Computed values

[r²SCAN+rVV10] Sr3P2S8 in #167, 300 K: frequency ω at which the normalized cumulative κL reaches 50% = 36 cm-1, frequency ω at which the normalized cumulative κL reaches 90% = 123 cm-1
[r²SCAN+rVV10] AgTe3 in Im-3m: average on-site force constant of Ag = 26 N/m, average on-site force constant of Te = 73 N/m